r²SCAN run on Pb4PSbBr2 (P2/m) finished: mass per unit volume = 7.429 g/cm³, nearest-neighbor distance averaged over all atoms = 3.053 Å, unit-cell edge length a = 7.665 Å, lattice parameter b = 4.437 Å, length of lattice vector c = 7.935 Å, conventional-cell β = 109.0 degrees
r²SCAN run on In2CoAu2Ag (P3m1) finished: mass per unit volume = 12.60 g/cm³, nearest-neighbor distance averaged over all atoms = 2.782 Å, unit-cell edge length a = 4.559 Å, length of lattice vector c = 5.789 Å, mean Co-site bond distance (CN = 14) = 2.992 Å
r²SCAN run on SnNiLa (P-62m) finished: mass per unit volume = 7.913 g/cm³, nearest-neighbor distance averaged over all atoms = 2.878 Å, unit-cell edge length a = 7.480 Å, length of lattice vector c = 4.110 Å, mean Sn-site bond distance (CN = 12) = 3.145 Å
GGA-PBEsol run on NiCoMnV (Pmmm) (remark: doubtful) finished: mass per unit volume = 8.565 g/cm³, nearest-neighbor distance averaged over all atoms = 2.469 Å, unit-cell edge length a = 3.448 Å, lattice parameter b = 3.534 Å, length of lattice vector c = 3.556 Å, mean Mn-site bond distance (CN = 12) = 2.484 Å